crystal, system, theory, remark, result
bare (100) face of Si with tilted dimers in p(2×2) periodicity, "one impact of a neutral 25 eV C atom, incidence along the surface normal, lateral distance 1.79 Å to an Si atom at the top and 0.84 Å to an Si atom 1.4 Å below the top, slab temperature 0 K", r2SCAN+rVV10 on r2SCAN geometries, "not checked against measurements; not converged with the k-mesh; one trajectory, not a mean; too near zero to tell its sign", "lasting energy change (of the relaxed slab holding the C and whatever left it, at rest, over the untouched slab and the free projectile) -0.29 eV"
"(0001) face of α-quartz SiO2 bearing 9.7 geminal Si–OH per nm², after 2.8 HF per nm² were added", "one impact of a neutral 50 eV Ar atom, incident along the normal, on a line that passes 1.49 Å from H 2.4 Å above the top and 1.65 Å from O 1.6 Å above the top, slab at 0 K", r2SCAN+rVV10 on r2SCAN geometries, "not checked against measurements; a longer run might end differently; one trajectory, not a mean", "lasting energy change (of the relaxed slab holding the Ar and whatever left it, at rest, over the untouched slab and the free projectile) 2.35 eV"
clean Si0.5Ge0.5(100)-p(2×2) surface with buckled dimers, "one impact of a neutral 25 eV Ar atom, along the surface normal, aimed 0.1 Å off the midpoint of the widest opening between the top atoms, line of flight 0.51 Å from Ge 2.9 Å down and 1.52 Å from Ge 4.3 Å down from the top, substrate at 0 K", PBEsol on r2SCAN geometries, "not checked against measurements; one trajectory, not a mean; too near zero to tell its sign", "lasting energy change (of the relaxed slab and whatever left it, at rest, over the untouched slab and the free projectile) 0.02 eV"
"HfO2(-111) (monoclinic, fluorinated, 18.3 F/nm²)", "one impact of a neutral 25 eV Kr atom, vertical incidence, aimed 0.1 Å from the highest Hf, line passing 0.54 Å from an F at z = +1.8 Å and 0.10 Å from an Hf at z = 0 (z up from the top), slab 0 K", r2SCAN+rVV10 on r2SCAN geometries, "not checked against measurements; one trajectory, not a mean", "lasting energy change (of the relaxed slab and whatever left it, at rest, over the untouched slab and the free projectile) 1.25 eV"
"OH/NH-terminated β-Si3N4(0001) (6.0 and 6.0 nm⁻², respectively)", "one impact of a neutral 50 eV Ar atom, incident along the normal, on a line that passes 1.51 Å from H 1.1 Å above the top and 0.44 Å from H 0.5 Å above the top, slab at 0 K", r2SCAN+rVV10 on r2SCAN geometries, "not checked against measurements; a longer run might end differently; one trajectory, not a mean", "lasting energy change (of the relaxed slab and whatever left it, at rest, over the untouched slab and the free projectile) 4.60 eV"